Li$_3$B$_2$ (space group R$\bar{3}$m) was studied in r2SCAN+rVV10, where its density equals 1.06 g/cm³, its cohesive energy equals 3.62 eV/atom and its states at Fermi level equals 0.234 per eV per atom. Within DFT-r2SCAN, Bi2Si2O7 (space group P-1) is found to have a density of 6.58 g/cm³ and a cohesive energy of 5.32 eV/atom. Within r2SCAN+rVV10, WSeS (tungsten sulfoselenide) (space group P$\bar{6}$) is found to have a density of 8.10 g/cm³, an energy above competing phases of 27 meV/atom and a cohesive energy of 5.46 eV/atom. Within r2SCAN+rVV10, Nb$_2$SiTe$_4$ (space group P2$_1$/c) is found to have a density of 6.58 g/cm³, an energy above competing phases of -25 meV/atom and a cohesive energy of 4.62 eV/atom. MgCuAl4 (space group P4/mmm) (no spin) was studied in DFT-r2SCAN, where its density equals 3.43 g/cm³, its cohesive energy equals 3.39 eV/atom and its states at Fermi level equals 0.337 per eV per atom. CdAl$_2$SiN$_4$ (space group Cmc2$_1$) was studied in r2SCAN+rVV10, where its density equals 4.69 g/cm³, its energy above competing phases equals 102 meV/atom and its cohesive energy equals 5.24 eV/atom. Lu$_2$PSe (space group P4/mmm) was studied in r2SCAN+rVV10, where its density equals 9.01 g/cm³, its energy above competing phases equals 48 meV/atom, its cohesive energy equals 5.74 eV/atom and its states at Fermi level equals 0.27 per eV per atom. La2NiN2 (space group I4/mmm) was studied in DFT-r2SCAN, where its density equals 7.11 g/cm³, its energy above competing phases equals -27 meV/atom, its cohesive energy equals 5.67 eV/atom and its states at Fermi level equals 0.18 per eV per atom.